{"formula": "Ti3Mo2", "sg": "R-3m", "xc": "DFT-r2SCAN", "bulk elastic modulus [GPa]": 165}
{"formula": "MoRu5Al7 intermetallic", "sg": "P4/nmm", "xc": "DFT-r2SCAN", "net magnetic moment μ [μ_B/atom]": 0.0}
{"formula": "Zr2CeC2N", "sg": "P4/nmm", "xc": "DFT-PBEsol", "bulk elastic modulus [GPa]": 195}
{"formula": "ZrCd intermetallic", "sg": "Cmcm", "case": "(010) slab", "xc": "DFT-PBEsol", "workfunction [eV]": 3.8}
{"formula": "Ga7Cs3Si6Sb4", "sg": "F-43m", "xc": "r2SCAN+rVV10", "ΔEf [eV per atom]": -0.2}
{"formula": "Ta2NiAl3", "sg": "P63/mmc", "xc": "DFT-r2SCAN", "atomic volume [Å³ per atom]": 15}
{"formula": "strontium copper hydride Sr2CuH5", "sg": "Ama2", "xc": "r2SCAN+rVV10", "net magnetic moment μ [μ_B/atom]": 0.0}
{"formula": "Ti3AlNdPb3O12", "sg": "Cm", "xc": "DFT-r2SCAN", "mass density [g/cm³]": 7.31}
{"formula": "Ga2BeSiN4", "sg": "I-42m", "case": "(112) slab", "xc": "DFT-r2SCAN", "remark": "may be polar", "surface energy γ [J/m2]": 2.8}
{"formula": "ScNi2P2", "sg": "I4/mmm", "xc": "DFT-r2SCAN", "bulk elastic modulus [GPa]": 170}
{"formula": "HfAu3 intermetallic", "sg": "Pmmn", "xc": "DFT-r2SCAN", "atomic volume [Å³ per atom]": 18}
{"formula": "Mn2FeIr5", "sg": "Amm2", "xc": "DFT-r2SCAN", "atomic volume [Å³ per atom]": 14}
{"formula": "nickel tantalum oxide Ni5Ta3O12", "sg": "Cc", "xc": "r2SCAN+U", "calculated direct band gap [eV]": 1.37}
{"formula": "cesium lithium aluminum arsenide Cs2LiAlAs2", "sg": "P-4m2", "xc": "optB86b-vdW", "net magnetic moment μ [μ_B/atom]": 0.0}
{"formula": "Zn6As3Br2Cl", "sg": "I2_12_12_1", "case": "(110) slab", "xc": "r2SCAN+rVV10", "surface energy γ [J/m2]": 0.5}
{"formula": "Rb2Ti2O5 (rubidium dititanate)", "sg": "Cmce", "xc": "DFT-r2SCAN", "ΔEf [eV per atom]": -2.9}